Task: estimate the PBEsol result for CuGaSn in #166.
Answer: wavenumber of the lowest-lying optical phonon at the Brillouin zone centre (negative if imaginary) 52.13 cm⁻¹

Q: What does r²SCAN give for a substitutional Mo impurity at the W site (next to 2 Se and 4 Te) in a sheet of W2SeTe3 (on 1 of 12 sublattice sites) (remark: doubtful)?
A: The VBM depth below vacuum is 5.1 eV.

Q: What does HSE06 give for the (010) face of MgCd2SSe2 in #36 (7.3 Å slab)?
A: The E_surf is 0.4 J/m2.

Task: estimate the vdW-DF-cx result for the (110) surface of YScAgCu in P4mm (4.8 Å film).
Answer: work function φ 2.6 eV

Task: estimate the r2SCAN+rVV10 result for a freestanding sheet of SnGeSe3 in #14 (N = 2 layers).
Answer: nearest-neighbor distance averaged over all atoms 2.432 Å, thickness d from the bottommost to the topmost atom 15.01 Å and mean interlayer distance 7.346 Å

Task: estimate the HSE06 result for Pt4Mg5Ga in C2/m.
Answer: calculated energy gap 0.0 eV

Q: What does PET-OMAD-S (machine-learned potential) give for La2AgGa2 in #127 (remark: without LO-TO splitting)?
A: The highest-frequency Γ mode without LO–TO splitting is 169 cm⁻¹.

Q: What does HSE06 give for the (001) face of WTiO4 in #4 (5.1 Å slab)?
A: The electron affinity χ is 5.6 eV.

Q: What does PBEsol give for the (110) face of MoMn2Ga in #123 (4.2 Å slab) (remark: doubtful)?
A: The total magnetic moment per atom is 0.8 μB/atom.

Q: What does HSE06 give for a neutral Ag-on-Al antisite in Ag2AlTe3 in Cc (36-atom cell, from the pure elements) (remark: doubtful: it includes the strain energy of another functional's geometry)?
A: The defect formation enthalpy ΔHf is 2.3 eV.

Q: What does PBEsol give for a substitutional Ce impurity at the Lu site (site 2 of 2) in X1-lutetium orthosilicate (on 1 of 8 sublattice sites)?
A: The unit-cell parameter a is 9.005 Å, the lattice parameter b is 6.764 Å, the length of lattice vector c is 6.615 Å, the mean dopant–neighbour distance over the 7 closest atoms is 2.427 Å and the change in cell volume per atom is -0.021 %.

Task: estimate the HSE06 result for a neutral Mg antisite on the Pt site in MgPt2Ga in #123 (32-atom cell, chemical potentials of the pure elements) (remark: doubtful: it includes the strain energy of another functional's geometry).
Answer: defect formation enthalpy ΔHf 1.8 eV

Q: What does r²SCAN give for the (101) surface of Hf5MoRu4 in P4/mmm (6.3 Å film)?
A: The calculated energy gap is 0.0 eV.

Task: estimate the HSE06 result for Se substituting for P (site 2 of 3) in In7P3As3Sb in Imm2 (1 in 6) (remark: doubtful: it includes the strain energy of another functional's geometry).
Answer: substitution energy 0.2 eV

Task: estimate the r²SCAN result for Cd2SnSeS3 in #1.
Answer: average electron effective mass 0.20 m_0

Q: What does r²SCAN give for ZrTi2TaGe2 in #99?
A: The electronic density of states near the Fermi level (within about 0.4 eV) is 0.663 states/eV per atom.